## NiGaSi2O6 (R3, no. 146), R3 site ordering, fraction of unlike pairs = 23%
r²SCAN results
cell volume per atom: 10 Å3/atom